crystal; system; method; remark; result
dissociation of adsorbed CH3CH2CH2CH3 into adsorbed CH3CH2CH2CH2 and H on the Al/Ir-terminated IrAl(110) surface; -; optB88-vdW//rev-vdW-DF2; the same calculation in rev-vdW-DF2 missed its lab check; "transition-state energy relative to the adsorbed reactant 0.76 eV; transition-state energy referenced to the vapor-phase reactant 0.26 eV"
reaction Ir(cyclo[CCH2CH2CHCHCH2CH2CH])(MeCp)* → Ir(MeCp)* + cyclo[CCH2CH2CHCHCH2CH2CH]* on Ir(111) precovered with 5.0 O per nm²; surface cell area 1.61 nm²; optB88-vdW//rev-vdW-DF2; "the same calculation in rev-vdW-DF2 missed its lab check on clean surfaces' barriers; only an estimate, as no saddle converged"; "transition-state energy relative to the adsorbed reactant 2.04 eV; transition-state energy relative to the separately adsorbed products 2.28 eV"
reaction Ru(PhEt)(chd)* → Ru(cyclo[CH2CHCHCHCHCH])(PhEt)* + H* on Ru(0001) precovered with 3.8 NH per nm²; 1.59 nm² cell, PhEt: ethylbenzene, chd: 1,3-cyclohexadiene; RPBE//rev-vdW-DF2; the reactant is unbound in this method, so this means little; transition-state energy relative to the adsorbed reactant 0.60 eV
H loss from CH3NH* to give CH2NH* and H* on the Si-terminated (210) facet of TiSi (axis convention b < c < a); -; optB88-vdW//rev-vdW-DF2; the same calculation in rev-vdW-DF2 missed its lab check; transition-state energy relative to the adsorbed reactant 1.01 eV
reaction CpH* → (Cp)* + H* on Al-terminated γ-TiAl(110); -; r2SCAN+rVV10//rev-vdW-DF2; "the same calculation in rev-vdW-DF2 missed its lab check; the slab's lower magnetic state isn't used"; "transition-state energy relative to the adsorbed reactant 0.68 eV; transition-state energy referenced to the vapor-phase reactant 0.01 eV"
CH3O* → HCHO* + H* on the Si-terminated TaSi2(10-12) surface; -; optB88-vdW//rev-vdW-DF2; the same calculation in rev-vdW-DF2 missed its lab check; transition-state energy relative to the adsorbed reactant 1.61 eV
SiF2I2* → SiF2I* + I* on the Si-terminated CoSi2(111) surface; -; optB88-vdW//rev-vdW-DF2; the same calculation in rev-vdW-DF2 missed its lab check; "transition-state energy relative to the adsorbed reactant 0.50 eV; transition-state energy referenced to the vapor-phase reactant -0.09 eV"
NH3* → NH2* + H* on Mo(110); -; optB88-vdW//rev-vdW-DF2; the same calculation in rev-vdW-DF2 missed its lab check; "transition-state energy relative to the adsorbed reactant 0.82 eV; transition-state energy referenced to the vapor-phase reactant -0.30 eV"
Ti(HBr)(NH2)Br3* formation from Ti(NH3)Br4* on N/Ti-terminated TiN(100); -; RPBE//rev-vdW-DF2; further bonds break past the saddle; transition-state energy relative to the adsorbed reactant 1.45 eV
CH3NCH* dissociation to CH3N* and CH* on the Si termination of ZrSi2(021) (c < a < b setting); -; RPBE//rev-vdW-DF2; -; transition-state energy relative to the adsorbed reactant 1.13 eV
dissociation of adsorbed Al(N(CH3)2)(Cp) into adsorbed Al(Cp) and N(CH3)2 fragments on the Al/Rh-terminated RhAl(110) surface; -; rev-vdW-DF2; this method missed its lab check; transition-state energy relative to the adsorbed reactant 0.58 eV
dissociation of adsorbed CH2NH to adsorbed CH2 and NH on N-terminated ε-TaN(10-11); -; RPBE//rev-vdW-DF2; -; "transition-state energy relative to the adsorbed reactant 1.42 eV; transition-state energy referenced to the vapor-phase reactant -1.02 eV"
loss of the (CH3)3CN ligand from W((CH3)3CN)* to the W(110) surface, leaving W*; -; rev-vdW-DF2; "this method missed its lab check; a bond is so stretched that an adsorbate may be little more than its pieces; a ligand is bound by another atom than usual; the saddle has no imaginary mode on a rigid slab; the path may not begin at the reactant's pose"; transition-state energy relative to the adsorbed reactant 0.78 eV
fragmentation of surface-bound SiF2N(CH3)2 into surface-bound N(CH3)2 and SiF2 on the silicon-terminated (10-11) face of MoSi2 in its hexagonal form; -; r2SCAN+rVV10//rev-vdW-DF2; the same calculation in rev-vdW-DF2 missed its lab check; transition-state energy relative to the adsorbed reactant 0.83 eV
cyclo[C(CH)CCCHCH]* isomerization to CHCCHCHCC* over Si-terminated IrSi(011) (indexed with b < a < c); -; rev-vdW-DF2; "this method missed its lab check; the barrier may be too low, as DFT didn't follow the whole path"; transition-state energy relative to the adsorbed reactant 1.98 eV
reaction cyclo[CH2CH2CHCHCH]* → CpH* + H* on Si-terminated PtSi(011) (axes b < a < c); -; rev-vdW-DF2; this method missed its lab check; transition-state energy relative to the adsorbed reactant 0.98 eV
Rh(C2H5)F5* → Rh(C2H4)F5* + H* on Rh(111); -; rev-vdW-DF2; "this method missed its lab check; further bonds break past the saddle"; transition-state energy relative to the adsorbed reactant 0.91 eV
transfer of one hydrogen atom from adsorbed Mo(NH2)F5 to the Mo/N-terminated β-Mo2N(001) surface to leave adsorbed Mo(NH)F5; -; RPBE//rev-vdW-DF2; -; transition-state energy relative to the adsorbed reactant 1.28 eV
the reaction CH2NH2* → CH2* + NH2* on Al/Ni-terminated NiAl(110); -; rev-vdW-DF2; this method missed its lab check; transition-state energy relative to the adsorbed reactant 1.20 eV
elementary step Al(CH3)Cl* + * → AlCl* + CH3* on Ni(111); -; r2SCAN+rVV10//rev-vdW-DF2; the same calculation in rev-vdW-DF2 missed its lab check; transition-state energy relative to the adsorbed reactant 0.39 eV
scission of surface-bound AlH(CH3)2Cl into surface-bound AlH(CH3)Cl and CH3 on the Al termination of θ-CuAl2(001); -; optB88-vdW//rev-vdW-DF2; "the same calculation in rev-vdW-DF2 missed its lab check; an adsorbate has partly split"; transition-state energy relative to the adsorbed reactant 0.48 eV
the reaction SiF2N(CH3)2* → N(CH3)2* + SiF2* on Ni/Si-terminated NiSi(111); -; optB88-vdW//rev-vdW-DF2; the same calculation in rev-vdW-DF2 missed its lab check; transition-state energy relative to the adsorbed reactant 0.84 eV
the reaction SiH2Cl2* → SiH2Cl* + Cl* on Si-terminated NiSi2(111); -; RPBE//rev-vdW-DF2; the reactant is unbound in this method, so this means little; transition-state energy relative to the adsorbed reactant 0.85 eV
dissociation of adsorbed CH3NC(CH3)NCH into adsorbed CH2NC(CH3)NCH and H on the Al/Co-terminated CoAl(110) surface; -; RPBE//rev-vdW-DF2; -; transition-state energy relative to the adsorbed reactant 1.09 eV
Si3H8* → SiH3SiH2SiH2* + H* on the Si-terminated tetragonal WSi2(112) surface; -; optB88-vdW//rev-vdW-DF2; the same calculation in rev-vdW-DF2 missed its lab check; "transition-state energy relative to the adsorbed reactant 0.35 eV; transition-state energy referenced to the vapor-phase reactant -0.28 eV"
SiH2* → SiH* + H* on the Si-terminated Mo5Si3(110) surface; -; optB88-vdW//rev-vdW-DF2; the same calculation in rev-vdW-DF2 missed its lab check; transition-state energy relative to the adsorbed reactant 0.39 eV
dissociation of Si(CH3)2(OC(CH3)(CHC(CH3)(O)))* into Si(CH3)(OC(CH3)(CHC(CH3)(O)))* and CH3* on Co(0001); -; RPBE//rev-vdW-DF2; -; transition-state energy relative to the adsorbed reactant 0.80 eV
the reaction CHCHC* → CHC* + CH* on Co/Si-terminated CoSi(100); -; optB88-vdW//rev-vdW-DF2; the same calculation in rev-vdW-DF2 missed its lab check; transition-state energy relative to the adsorbed reactant 1.74 eV
CH2CC* → CHCC* + H* on the Si-terminated NbSi2(10-12) surface; -; RPBE//rev-vdW-DF2; -; transition-state energy relative to the adsorbed reactant 0.87 eV
reaction Ru(chd)* → Ru(cyclo[CH2CHCHCHCHCH])* + H* on Al-terminated RuAl(100); chd: 1,3-cyclohexadiene; rev-vdW-DF2; "this method missed its lab check; the barrier may be too low, as DFT didn't follow the whole path"; transition-state energy relative to the adsorbed reactant 0.57 eV
Al(CH3)2Cl* → Al(CH3)2* + Cl* on the Al-terminated Al3Ti(110) surface; -; RPBE//rev-vdW-DF2; "an adsorbate has partly split; only an estimate, as no saddle converged; the top lies below the separated reactants or products"; transition-state energy relative to the adsorbed reactant -0.07 eV
SiF2I(a) → SiF2(a) + I(a) on the Si-terminated (111) face of TiSi2, Strukturbericht C54; -; rev-vdW-DF2; this method missed its lab check; transition-state energy relative to the adsorbed reactant 0.10 eV